Relaxed structures from a DFT study of interstitial Li at the Si core of the basal 90° Shockley partial in SiC (P63mc)

They can include metastable forms and reference structures, such as a clean host or a free molecule. Learned potentials proposed many of the starting structures, and made any amorphous part.

The defect in the dipole's cell (C448LiSi448, charge +1), relaxed in r2SCAN:
897
Lattice="19.5304 -20.1947 -1.4829 17.7455 20.1947 1.5496 0 0 12.3107" pbc="T T T"
C 7.014 -2.979 -0.084
Si 5.337 -2.253 -0.104
C 19.104 -17.971 -0.036
Si 20.905 -17.345 -0.036
C 20.984 -15.452 -0.012
C 15.69 -15.423 -0.015
Si 17.465 -14.799 -0.009
Si 22.778 -14.827 -0.005
C 17.499 -12.908 0.013
C 22.814 -12.922 0.022
Si 15.737 -12.274 0.014
Si 21.042 -12.287 0.02
Si 26.389 -12.316 0.045
C 10.429 -10.414 0.024
C 15.736 -10.396 0.033
C 21.051 -10.391 0.04
Si 13.963 -9.777 0.033
Si 19.271 -9.76 0.041
Si 24.618 -9.75 0.049
C 8.648 -7.95 0.005
Si 10.421 -7.355 0.038
C 31.82 -5.315 0.027
Si 6.937 -4.852 -0.033
Si 28.174 -4.587 0.036
C 33.81 -2.847 -0.007
C 28.166 -2.599 -0.002
Si 32.094 -2.247 -0.014
C 26.399 -10.396 0.051
C 13.941 -7.9 0.052
C 19.249 -7.864 0.061
C 24.615 -7.831 0.064
C 29.974 -7.823 0.051
Si 15.695 -7.258 0.061
Si 21.02 -7.231 0.066
Si 26.397 -7.182 0.066
C 10.413 -5.507 0.062
C 15.644 -5.375 0.086
C 20.966 -5.339 0.088
C 26.381 -5.256 0.08
Si 12.139 -4.818 0.085
Si 17.39 -4.727 0.091
Si 22.733 -4.694 0.095
C 12.084 -2.933 0.133
C 17.276 -2.835 0.116
C 22.617 -2.8 0.125
Si 15.479 -2.218 0.125
Si 20.786 -2.187 0.12
Si 26.206 -2.072 0.13
C 20.572 -0.303 0.139
Si 18.765 0.323 0.13
Si 10.321 -2.407 0.157
C 15.253 -0.333 0.153
Si 13.426 0.279 0.199
Si 24.033 0.372 0.196
C 25.83 -0.219 0.298
C 9.897 -0.573 0.452
C 8.311 -0.558 1.101
C 29.603 -0.177 1.323
C 4.441 -2.876 1.447
Si 7.892 -2.391 1.442
C 2.934 -0.318 1.41
Si 4.763 0.293 1.364
C 4.939 2.184 1.428
Si 6.78 2.768 1.437
Si 18.25 -17.331 1.506
C 23.657 -15.471 1.53
C 18.329 -15.442 1.526
Si 14.834 -14.773 1.528
Si 20.112 -14.812 1.531
C 14.857 -12.894 1.549
Si 7.768 -7.349 1.538
C 7.781 -5.494 1.521
C 31.006 -2.751 1.519
Si 2.72 -2.214 1.45
Si 34.701 -2.19 1.539
Si 29.166 -2.078 1.549
C 34.882 -0.296 1.488
Si 36.692 0.334 1.499
Si 31.434 0.413 1.462
C 31.587 2.283 1.499
Si 33.367 2.888 1.513
Si 28.157 3.036 1.532
C 6.82 4.677 1.494
C 28.176 4.877 1.543
Si 29.947 5.457 1.54
Si 10.43 10.435 1.543
C 15.803 12.307 1.53
C 21.101 12.283 1.533
Si 17.589 12.928 1.527
Si 22.873 12.887 1.535
Si 12.245 12.968 1.528
C 17.649 14.822 1.505
C 22.911 14.764 1.511
Si 14.125 15.451 1.503
Si 19.442 15.45 1.5
C 19.562 17.348 1.468
Si 17.823 17.994 1.469
C 20.151 -12.913 1.555
C 25.488 -12.945 1.577
Si 13.091 -12.268 1.551
Si 18.383 -12.282 1.556
Si 23.712 -12.296 1.567
C 13.088 -10.405 1.568
C 18.388 -10.394 1.575
C 23.725 -10.389 1.583
Si 11.313 -9.804 1.566
Si 16.613 -9.764 1.576
Si 21.941 -9.755 1.583
Si 27.291 -9.75 1.594
C 11.302 -7.944 1.577
C 16.587 -7.875 1.597
C 21.927 -7.851 1.602
C 27.296 -7.818 1.601
Si 13.054 -7.296 1.593
Si 18.35 -7.243 1.603
Si 23.704 -7.211 1.607
Si 29.08 -7.176 1.589
C 13.019 -5.424 1.62
C 18.293 -5.355 1.626
C 23.663 -5.311 1.627
C 29.093 -5.234 1.576
Si 9.543 -4.916 1.602
Si 14.751 -4.751 1.63
Si 20.051 -4.714 1.632
Si 30.926 -4.667 1.563
Si 25.441 -4.648 1.631
C 10.51 2.086 1.648
C 21.246 2.23 1.646
C 26.427 2.392 1.637
Si 12.303 2.769 1.648
Si 17.698 2.837 1.641
Si 22.981 2.879 1.646
C 12.237 4.673 1.604
C 17.614 4.726 1.611
C 22.919 4.762 1.611
Si 8.627 5.287 1.561
Si 14.02 5.331 1.603
Si 19.377 5.365 1.607
Si 24.66 5.435 1.597
C 8.636 7.22 1.555
C 13.992 7.24 1.579
C 19.339 7.258 1.583
C 24.642 7.303 1.578
C 29.954 7.322 1.559
Si 12.204 7.863 1.569
Si 17.559 7.878 1.578
Si 22.868 7.896 1.579
Si 28.179 7.926 1.563
C 12.207 9.778 1.55
C 17.552 9.77 1.557
C 22.857 9.767 1.562
Si 15.778 10.403 1.551
Si 21.089 10.397 1.556
Si 26.397 10.382 1.566
C 9.559 -3.086 1.667
C 14.651 -2.859 1.662
C 19.931 -2.821 1.656
C 25.347 -2.746 1.668
Si 12.867 -2.26 1.682
Si 18.122 -2.201 1.656
Si 23.477 -2.156 1.669
C 17.917 -0.316 1.67
C 23.213 -0.279 1.721
Si 16.103 0.309 1.683
Si 21.41 0.34 1.683
C 15.936 2.202 1.65
C 12.576 -0.377 1.764
Si 10.705 0.186 1.892
Si 26.611 0.548 1.882
Si 7.495 0.207 2.747
Si 28.819 0.56 2.824
C 5.622 -0.36 2.874
C 19.105 -17.97 3.042
Si 20.905 -17.345 3.042
Si 6.937 -4.852 3.045
C 7.014 -2.979 2.993
Si 5.337 -2.253 2.974
C 32.245 -0.262 2.989
Si 2.079 0.322 2.958
Si 34.047 0.352 3.027
C 7.686 2.106 2.967
C 2.242 2.213 2.981
C 34.207 2.239 3.048
C 29.006 2.4 3.044
Si 4.059 2.826 2.975
Si 5.931 5.332 3.034
C 20.293 14.807 3.044
Si 22.075 15.422 3.041
Si 16.79 15.459 3.042
C 16.913 17.359 3.018
C 20.984 -15.451 3.066
C 15.689 -15.425 3.063
Si 17.464 -14.8 3.069
Si 22.778 -14.827 3.073
C 17.499 -12.908 3.09
C 22.814 -12.921 3.1
Si 15.737 -12.274 3.092
Si 21.042 -12.287 3.098
Si 26.389 -12.316 3.123
C 10.429 -10.414 3.102
C 15.736 -10.396 3.111
C 21.051 -10.391 3.117
C 26.399 -10.396 3.129
Si 13.963 -9.777 3.111
Si 19.271 -9.76 3.118
Si 24.618 -9.75 3.127
C 8.648 -7.95 3.083
C 13.941 -7.9 3.13
C 19.249 -7.864 3.138
C 24.614 -7.831 3.142
C 29.974 -7.825 3.128
Si 10.421 -7.355 3.115
Si 15.695 -7.258 3.139
Si 21.02 -7.232 3.144
Si 26.396 -7.182 3.144
C 10.413 -5.507 3.14
C 31.815 -5.315 3.103
Si 28.174 -4.59 3.119
C 33.742 -2.813 3.068
C 28.159 -2.611 3.094
Si 31.976 -2.149 3.06
Si 9.545 2.692 3.139
Si 30.765 2.952 3.05
C 9.528 4.627 3.118
C 14.935 4.71 3.149
C 25.544 4.833 3.136
C 30.811 4.819 3.072
Si 11.32 5.296 3.133
Si 16.708 5.353 3.145
Si 22.028 5.383 3.145
Si 27.297 5.473 3.093
C 11.31 7.221 3.11
C 16.671 7.252 3.121
C 21.996 7.268 3.122
C 27.294 7.33 3.101
Si 9.531 7.864 3.094
Si 14.885 7.871 3.115
Si 20.219 7.883 3.119
Si 25.518 7.916 3.113
C 9.537 9.789 3.082
C 14.883 9.772 3.093
C 20.208 9.767 3.098
C 25.511 9.775 3.106
Si 13.106 10.413 3.087
Si 18.44 10.402 3.092
Si 23.738 10.387 3.099
C 13.129 12.328 3.07
C 18.46 12.298 3.07
C 23.74 12.26 3.079
Si 14.926 12.934 3.068
Si 20.237 12.917 3.068
C 14.985 14.831 3.05
C 15.643 -5.375 3.164
C 20.966 -5.339 3.166
C 26.381 -5.258 3.158
Si 12.139 -4.818 3.163
Si 17.39 -4.727 3.169
Si 22.733 -4.694 3.173
C 12.084 -2.933 3.211
C 17.275 -2.835 3.193
C 22.617 -2.8 3.203
Si 10.322 -2.407 3.234
Si 15.479 -2.218 3.203
Si 20.787 -2.187 3.197
Si 26.207 -2.075 3.212
C 15.253 -0.333 3.231
C 20.572 -0.304 3.217
Si 18.765 0.323 3.208
C 13.244 2.171 3.199
C 18.603 2.215 3.184
C 23.864 2.261 3.191
Si 15.018 2.818 3.184
Si 20.353 2.852 3.18
Si 25.564 2.974 3.176
C 20.274 4.738 3.151
Si 13.426 0.279 3.276
Si 24.038 0.371 3.274
C 25.836 -0.22 3.378
C 9.898 -0.573 3.53
C 8.311 -0.558 4.178
C 29.622 -0.194 4.384
Si 4.763 0.293 4.441
C 4.442 -2.876 4.525
Si 7.893 -2.391 4.519
Si 2.72 -2.214 4.528
C 2.934 -0.318 4.488
Si 31.412 0.391 4.51
C 4.94 2.184 4.506
Si 6.78 2.768 4.515
C 19.562 17.348 4.548
C 18.01 19.891 4.52
Si 18.248 -17.332 4.583
C 23.657 -15.471 4.608
C 18.328 -15.442 4.604
Si 14.833 -14.774 4.605
Si 20.112 -14.812 4.609
C 14.857 -12.894 4.627
C 20.151 -12.913 4.632
Si 13.091 -12.269 4.629
Si 18.383 -12.282 4.633
Si 23.712 -12.296 4.644
C 13.088 -10.405 4.646
Si 11.313 -9.804 4.644
Si 7.768 -7.349 4.615
C 7.781 -5.494 4.598
Si 30.925 -4.663 4.641
C 31 -2.759 4.605
Si 34.678 -2.187 4.604
Si 29.21 -2.051 4.585
C 34.885 -0.293 4.567
Si 36.691 0.334 4.578
C 31.586 2.276 4.576
Si 33.362 2.885 4.59
Si 28.161 3.027 4.606
C 6.82 4.677 4.571
C 28.177 4.871 4.619
Si 8.627 5.287 4.638
Si 29.947 5.456 4.617
C 8.636 7.22 4.632
C 29.954 7.322 4.637
Si 12.204 7.863 4.647
Si 28.179 7.925 4.641
C 12.207 9.778 4.628
C 17.552 9.77 4.635
C 22.857 9.767 4.64
Si 10.43 10.435 4.621
Si 15.778 10.403 4.629
Si 21.09 10.396 4.634
Si 26.397 10.382 4.643
C 15.803 12.306 4.609
C 21.101 12.283 4.611
Si 17.589 12.928 4.606
Si 22.873 12.887 4.612
Si 12.244 12.971 4.605
C 17.65 14.822 4.585
C 22.911 14.764 4.589
Si 14.105 15.48 4.581
Si 19.442 15.45 4.579
Si 17.824 17.994 4.551
C 25.488 -12.945 4.654
C 18.388 -10.394 4.653
C 23.725 -10.39 4.661
Si 16.613 -9.764 4.654
Si 21.941 -9.756 4.661
Si 27.291 -9.75 4.672
C 11.302 -7.944 4.655
C 16.587 -7.875 4.674
C 21.927 -7.851 4.68
C 27.296 -7.819 4.678
Si 13.054 -7.296 4.67
Si 18.35 -7.243 4.68
Si 23.704 -7.212 4.684
Si 29.08 -7.177 4.667
C 13.019 -5.424 4.698
C 18.293 -5.355 4.703
C 23.663 -5.311 4.705
C 29.094 -5.238 4.654
Si 9.544 -4.916 4.68
Si 14.751 -4.751 4.707
Si 20.05 -4.714 4.709
Si 25.44 -4.648 4.708
C 9.559 -3.086 4.744
C 14.651 -2.859 4.74
C 19.931 -2.821 4.733
C 25.346 -2.747 4.746
Si 18.121 -2.201 4.734
Si 23.478 -2.157 4.747
C 17.917 -0.316 4.748
C 10.51 2.086 4.726
C 15.936 2.202 4.728
C 21.246 2.23 4.724
C 26.428 2.391 4.716
Si 12.303 2.769 4.725
Si 17.698 2.837 4.718
Si 22.982 2.879 4.723
C 12.236 4.673 4.682
C 17.613 4.726 4.689
C 22.919 4.761 4.688
Si 14.02 5.331 4.681
Si 19.377 5.365 4.685
Si 24.66 5.434 4.674
C 13.992 7.239 4.656
C 19.339 7.258 4.661
C 24.642 7.302 4.655
Si 17.559 7.878 4.656
Si 22.868 7.896 4.657
Si 12.867 -2.26 4.76
C 12.576 -0.377 4.842
C 23.215 -0.279 4.798
Si 16.103 0.309 4.76
Si 21.412 0.339 4.76
Si 10.705 0.186 4.97
Si 26.617 0.547 4.96
Si 7.495 0.207 5.824
Si 28.827 0.552 5.886
C 5.622 -0.359 5.952
Si 2.079 0.321 6.035
C 7.686 2.106 6.045
C 19.105 -17.97 6.119
Si 20.905 -17.345 6.119
C 20.984 -15.451 6.144
C 15.689 -15.425 6.14
Si 17.464 -14.8 6.146
Si 6.938 -4.852 6.123
C 7.014 -2.979 6.071
C 33.738 -2.812 6.147
Si 5.338 -2.253 6.051
Si 31.972 -2.151 6.131
C 32.239 -0.263 6.055
Si 34.041 0.351 6.099
C 2.242 2.213 6.058
C 34.206 2.239 6.125
C 29.007 2.396 6.121
Si 4.058 2.826 6.053
Si 30.766 2.948 6.122
C 30.811 4.818 6.15
Si 5.931 5.332 6.111
C 13.128 12.329 6.147
C 18.46 12.298 6.148
Si 14.923 12.941 6.143
Si 20.237 12.917 6.146
C 14.979 14.84 6.123
C 20.293 14.806 6.122
Si 22.075 15.422 6.119
Si 16.784 15.463 6.118
C 16.9 17.362 6.092
Si 22.778 -14.827 6.151
C 17.499 -12.908 6.168
C 22.814 -12.922 6.177
Si 15.737 -12.274 6.169
Si 21.042 -12.287 6.175
Si 26.389 -12.316 6.201
C 10.429 -10.414 6.179
C 15.736 -10.396 6.188
C 21.051 -10.391 6.195
C 26.399 -10.397 6.207
Si 13.963 -9.777 6.189
Si 19.271 -9.76 6.196
Si 24.618 -9.75 6.204
C 8.648 -7.95 6.161
C 13.941 -7.9 6.207
C 19.249 -7.864 6.216
C 24.615 -7.831 6.22
C 29.974 -7.827 6.206
Si 10.421 -7.355 6.193
Si 15.695 -7.258 6.216
Si 21.02 -7.232 6.222
Si 26.397 -7.181 6.221
C 10.413 -5.507 6.217
C 15.643 -5.375 6.241
C 20.965 -5.34 6.243
C 26.382 -5.257 6.235
C 31.814 -5.317 6.182
Si 12.139 -4.818 6.24
Si 17.39 -4.727 6.247
Si 22.732 -4.695 6.25
Si 28.176 -4.581 6.189
C 28.168 -2.603 6.151
Si 9.545 2.692 6.217
C 9.528 4.627 6.196
C 14.935 4.71 6.226
C 20.274 4.738 6.229
C 25.544 4.833 6.214
Si 11.32 5.296 6.211
Si 16.708 5.353 6.223
Si 22.027 5.383 6.223
Si 27.298 5.47 6.169
C 11.31 7.221 6.188
C 16.671 7.252 6.198
C 21.995 7.268 6.199
C 27.294 7.328 6.178
Si 9.531 7.864 6.172
Si 14.885 7.871 6.192
Si 20.219 7.883 6.196
Si 25.518 7.915 6.19
C 9.537 9.789 6.16
C 14.883 9.772 6.171
C 20.208 9.767 6.176
C 25.511 9.774 6.183
Si 13.106 10.414 6.164
Si 18.44 10.402 6.17
Si 23.738 10.387 6.176
C 23.741 12.259 6.156
C 12.084 -2.933 6.288
C 17.275 -2.835 6.271
C 22.615 -2.8 6.279
Si 10.322 -2.407 6.312
Si 15.479 -2.218 6.281
Si 20.786 -2.187 6.274
Si 26.217 -2.075 6.285
C 15.253 -0.333 6.308
C 20.572 -0.304 6.294
Si 18.764 0.323 6.285
C 13.244 2.171 6.277
C 18.603 2.215 6.261
C 23.864 2.26 6.268
Si 15.018 2.818 6.262
Si 20.353 2.852 6.257
Si 25.565 2.973 6.252
Si 13.426 0.279 6.354
Si 24.04 0.371 6.35
C 25.839 -0.22 6.455
C 9.898 -0.573 6.607
C 8.311 -0.558 7.256
C 29.619 -0.195 7.463
Si 4.763 0.293 7.519
C 4.441 -2.876 7.602
Si 7.893 -2.391 7.597
Si 2.72 -2.214 7.604
Si 29.209 -2.053 7.639
C 2.934 -0.318 7.565
C 34.884 -0.293 7.642
Si 31.411 0.391 7.572
C 4.939 2.184 7.584
Si 6.78 2.768 7.593
C 6.82 4.677 7.649
C 19.559 17.348 7.624
Si 17.818 17.995 7.624
C 18.011 19.89 7.598
Si 18.249 -17.331 7.66
C 23.657 -15.471 7.686
C 18.329 -15.442 7.681
Si 14.834 -14.773 7.682
Si 20.112 -14.812 7.686
C 14.857 -12.894 7.705
C 20.151 -12.913 7.71
C 25.488 -12.945 7.732
Si 13.091 -12.268 7.706
Si 18.383 -12.282 7.711
Si 23.712 -12.296 7.722
C 13.088 -10.405 7.723
C 18.388 -10.394 7.731
C 23.724 -10.39 7.738
Si 11.313 -9.804 7.721
Si 16.613 -9.764 7.732
Si 21.941 -9.756 7.738
Si 27.291 -9.75 7.749
C 11.302 -7.944 7.732
Si 7.768 -7.349 7.693
Si 13.054 -7.296 7.748
Si 29.079 -7.178 7.742
C 7.781 -5.494 7.676
C 29.093 -5.24 7.728
Si 30.925 -4.664 7.717
C 30.998 -2.759 7.685
Si 34.677 -2.187 7.677
Si 36.69 0.334 7.653
C 31.585 2.276 7.653
Si 33.362 2.884 7.665
Si 28.162 3.025 7.68
C 28.178 4.87 7.697
Si 8.627 5.287 7.716
Si 29.947 5.456 7.693
C 8.636 7.22 7.71
C 13.992 7.239 7.734
C 19.339 7.258 7.739
C 24.642 7.303 7.733
C 29.953 7.322 7.714
Si 12.204 7.863 7.725
Si 17.558 7.878 7.734
Si 22.868 7.896 7.734
Si 28.179 7.926 7.718
C 12.207 9.778 7.705
C 17.551 9.77 7.712
C 22.857 9.767 7.718
Si 10.43 10.435 7.698
Si 15.778 10.405 7.706
Si 21.09 10.397 7.711
Si 26.397 10.382 7.721
C 15.802 12.309 7.685
C 21.102 12.283 7.689
Si 17.588 12.929 7.682
Si 22.874 12.887 7.69
Si 12.243 12.971 7.683
C 17.648 14.823 7.66
C 22.911 14.763 7.666
Si 14.103 15.482 7.658
Si 19.44 15.451 7.655
C 16.587 -7.875 7.752
C 21.926 -7.852 7.757
C 27.295 -7.82 7.756
Si 18.35 -7.243 7.758
Si 23.704 -7.212 7.762
C 13.019 -5.424 7.775
C 18.293 -5.355 7.781
C 23.662 -5.312 7.782
Si 9.544 -4.916 7.757
Si 14.751 -4.751 7.785
Si 20.05 -4.714 7.787
Si 25.438 -4.65 7.783
C 9.559 -3.086 7.822
C 14.651 -2.859 7.817
C 19.931 -2.821 7.811
C 25.341 -2.748 7.818
Si 12.867 -2.26 7.837
Si 18.121 -2.201 7.811
Si 23.475 -2.157 7.821
C 17.917 -0.316 7.825
Si 16.103 0.309 7.838
Si 21.411 0.339 7.836
C 10.51 2.086 7.804
C 15.936 2.202 7.806
C 21.246 2.23 7.801
C 26.428 2.39 7.794
Si 12.303 2.769 7.803
Si 17.698 2.837 7.796
Si 22.981 2.879 7.799
C 12.237 4.673 7.76
C 17.614 4.726 7.767
C 22.919 4.761 7.765
Si 14.02 5.331 7.759
Si 19.377 5.365 7.762
Si 24.66 5.435 7.75
C 12.576 -0.377 7.92
C 23.213 -0.279 7.874
Si 10.705 0.186 8.047
Si 26.615 0.547 8.035
Si 7.495 0.207 8.902
C 5.622 -0.36 9.03
Si 28.825 0.554 8.961
C 7.014 -2.979 9.149
Si 5.337 -2.253 9.128
C 32.241 -0.263 9.121
Si 2.079 0.322 9.113
C 7.686 2.106 9.122
C 2.242 2.213 9.136
Si 4.058 2.826 9.131
C 19.104 -17.971 9.197
Si 20.905 -17.345 9.197
C 20.984 -15.452 9.221
C 15.689 -15.424 9.218
Si 17.465 -14.799 9.223
Si 22.778 -14.827 9.228
C 17.499 -12.908 9.246
Si 15.737 -12.274 9.247
C 8.648 -7.95 9.238
Si 6.937 -4.852 9.2
C 33.74 -2.813 9.227
C 28.144 -2.62 9.198
Si 31.973 -2.15 9.206
Si 34.046 0.351 9.172
C 34.206 2.239 9.203
C 29.007 2.396 9.201
Si 30.764 2.953 9.195
C 30.811 4.819 9.228
Si 5.931 5.332 9.189
Si 27.296 5.473 9.244
Si 9.531 7.864 9.25
C 9.537 9.789 9.238
C 14.882 9.772 9.248
Si 13.106 10.414 9.242
Si 18.44 10.402 9.247
C 13.128 12.329 9.225
C 18.46 12.298 9.224
C 23.74 12.26 9.234
Si 14.923 12.941 9.22
Si 20.237 12.917 9.223
C 14.978 14.84 9.2
C 20.293 14.806 9.199
Si 22.075 15.422 9.195
Si 16.784 15.463 9.194
C 16.899 17.362 9.169
C 22.814 -12.922 9.255
Si 21.042 -12.287 9.253
Si 26.389 -12.316 9.278
C 10.429 -10.414 9.257
C 15.736 -10.396 9.266
C 21.051 -10.392 9.273
C 26.399 -10.396 9.284
Si 13.963 -9.777 9.266
Si 19.271 -9.76 9.274
Si 24.618 -9.75 9.282
C 13.941 -7.9 9.285
C 19.249 -7.864 9.294
C 24.613 -7.832 9.297
C 29.974 -7.825 9.284
Si 10.421 -7.355 9.271
Si 15.695 -7.258 9.294
Si 21.02 -7.232 9.299
Si 26.395 -7.184 9.298
C 10.413 -5.507 9.295
C 15.644 -5.375 9.319
C 20.966 -5.34 9.321
C 26.378 -5.261 9.311
C 31.814 -5.314 9.261
Si 12.139 -4.818 9.318
Si 17.39 -4.727 9.324
Si 22.733 -4.694 9.328
Si 28.17 -4.598 9.257
C 17.275 -2.835 9.349
C 18.603 2.215 9.339
C 23.862 2.261 9.345
Si 9.545 2.692 9.294
Si 15.018 2.818 9.339
Si 20.353 2.852 9.335
Si 25.561 2.977 9.327
C 9.528 4.627 9.274
C 14.935 4.71 9.304
C 20.274 4.738 9.306
C 25.543 4.835 9.29
Si 11.32 5.296 9.288
Si 16.708 5.353 9.3
Si 22.028 5.383 9.3
C 11.31 7.221 9.266
C 16.671 7.252 9.276
C 21.995 7.268 9.277
C 27.294 7.33 9.255
Si 14.885 7.871 9.27
Si 20.219 7.883 9.274
Si 25.518 7.916 9.267
C 20.208 9.767 9.253
C 25.511 9.775 9.261
Si 23.738 10.387 9.254
C 12.084 -2.933 9.366
C 22.616 -2.8 9.357
Si 10.322 -2.407 9.39
Si 15.479 -2.218 9.358
Si 20.786 -2.187 9.352
Si 26.198 -2.078 9.357
C 15.253 -0.333 9.386
C 20.572 -0.304 9.371
Si 13.426 0.279 9.432
Si 18.764 0.323 9.362
Si 24.034 0.372 9.425
C 13.244 2.171 9.355
C 25.833 -0.221 9.529
C 9.898 -0.573 9.685
C 8.311 -0.558 10.334
C 2.934 -0.318 10.643
C 29.604 -0.194 10.554
Si 4.763 0.293 10.596
Si 31.437 0.42 10.621
Si 18.249 -17.333 10.739
C 4.441 -2.876 10.68
Si 7.892 -2.391 10.674
Si 2.72 -2.214 10.682
Si 34.7 -2.189 10.743
Si 29.143 -2.105 10.67
C 34.88 -0.295 10.721
Si 36.691 0.334 10.732
C 4.939 2.184 10.661
C 31.587 2.284 10.731
Si 6.78 2.768 10.67
Si 33.368 2.889 10.743
C 6.82 4.677 10.727
C 17.65 14.822 10.736
C 22.911 14.764 10.744
Si 14.104 15.48 10.734
Si 19.442 15.45 10.732
C 19.562 17.348 10.699
Si 17.823 17.994 10.698
C 18.009 19.891 10.675
C 23.657 -15.471 10.763
C 18.328 -15.443 10.759
Si 14.834 -14.772 10.761
Si 20.112 -14.812 10.764
C 14.857 -12.893 10.782
C 20.151 -12.914 10.787
C 25.488 -12.945 10.81
Si 13.091 -12.268 10.784
Si 18.383 -12.282 10.789
Si 23.712 -12.296 10.8
C 13.088 -10.404 10.801
C 18.388 -10.394 10.808
C 23.724 -10.39 10.816
Si 11.313 -9.804 10.799
Si 16.613 -9.764 10.809
Si 21.941 -9.756 10.816
Si 27.291 -9.75 10.827
C 11.302 -7.944 10.81
C 16.587 -7.875 10.83
C 21.926 -7.851 10.835
C 27.295 -7.819 10.834
Si 7.768 -7.349 10.771
Si 13.054 -7.296 10.826
Si 18.35 -7.243 10.836
Si 23.704 -7.212 10.84
Si 29.079 -7.177 10.821
C 7.781 -5.494 10.754
C 29.091 -5.234 10.807
Si 9.543 -4.916 10.835
Si 30.925 -4.668 10.796
C 31.002 -2.751 10.774
Si 28.156 3.037 10.753
C 12.237 4.673 10.837
C 17.614 4.726 10.844
C 22.919 4.762 10.843
C 28.175 4.877 10.772
Si 8.627 5.287 10.794
Si 14.02 5.331 10.836
Si 19.377 5.365 10.84
Si 24.66 5.435 10.829
Si 29.947 5.457 10.771
C 8.636 7.22 10.788
C 13.992 7.239 10.812
C 19.339 7.258 10.816
C 24.642 7.303 10.811
C 29.954 7.322 10.792
Si 12.204 7.863 10.802
Si 17.559 7.878 10.811
Si 22.868 7.896 10.812
Si 28.179 7.925 10.795
C 12.207 9.778 10.783
C 17.552 9.77 10.79
C 22.857 9.767 10.795
Si 10.43 10.435 10.776
Si 15.778 10.403 10.782
Si 21.09 10.397 10.789
Si 26.397 10.382 10.799
C 15.803 12.306 10.76
C 21.101 12.283 10.766
Si 17.589 12.928 10.759
Si 22.873 12.887 10.768
Si 12.243 12.971 10.761
C 13.019 -5.424 10.853
C 18.293 -5.355 10.859
C 23.663 -5.311 10.86
Si 14.751 -4.751 10.863
Si 20.05 -4.714 10.865
Si 25.439 -4.65 10.862
C 9.559 -3.086 10.9
C 14.651 -2.859 10.895
C 19.931 -2.821 10.889
C 25.345 -2.748 10.899
Si 12.867 -2.26 10.915
Si 18.122 -2.201 10.889
Si 23.475 -2.157 10.901
C 17.917 -0.316 10.903
Si 16.103 0.309 10.916
Si 21.41 0.34 10.915
C 10.51 2.086 10.881
C 15.936 2.202 10.883
C 21.246 2.23 10.879
C 26.422 2.397 10.868
Si 12.303 2.769 10.881
Si 17.698 2.837 10.873
Si 22.981 2.879 10.878
C 12.577 -0.377 10.997
C 23.213 -0.278 10.952
Si 10.705 0.186 11.125
Si 26.587 0.555 11.107
Si 7.495 0.207 11.98
Si 28.761 0.609 12.04
Li 30.39 -1.018 12.147
C 5.622 -0.36 12.107
C 32.234 -0.288 12.214
Si 2.079 0.321 12.19
C 7.686 2.106 12.2
C 2.242 2.213 12.214
Si 4.059 2.826 12.208
C 16.912 17.359 12.242
Si 34.044 0.347 12.256
C 34.203 2.235 12.281
C 29.002 2.421 12.276
Si 30.766 2.954 12.279
C 30.812 4.819 12.305
Si 5.931 5.332 12.267
Si 27.296 5.473 12.325
C 11.31 7.221 12.343
C 27.294 7.33 12.333
Si 9.531 7.864 12.327
Si 14.885 7.871 12.347
Si 25.518 7.916 12.346
C 9.537 9.789 12.316
C 14.883 9.772 12.326
C 20.208 9.767 12.331
C 25.511 9.775 12.339
Si 13.106 10.413 12.319
Si 18.44 10.402 12.325
Si 23.738 10.387 12.332
C 13.129 12.328 12.302
C 18.46 12.298 12.302
C 23.74 12.26 12.312
Si 14.926 12.934 12.295
Si 20.237 12.917 12.301
C 14.985 14.831 12.272
C 20.293 14.807 12.276
Si 22.075 15.422 12.273
Si 16.79 15.459 12.27
C 13.244 2.171 12.432
C 18.603 2.215 12.417
C 23.862 2.261 12.424
Si 9.545 2.692 12.372
Si 15.018 2.818 12.417
Si 20.353 2.852 12.413
Si 25.561 2.977 12.409
C 9.528 4.627 12.351
C 14.935 4.71 12.382
C 20.274 4.738 12.384
C 25.543 4.835 12.369
Si 11.32 5.296 12.366
Si 16.708 5.353 12.378
Si 22.028 5.383 12.378
C 16.671 7.252 12.354
C 21.996 7.268 12.355
Si 20.219 7.883 12.352
C 18.01 19.89 13.753
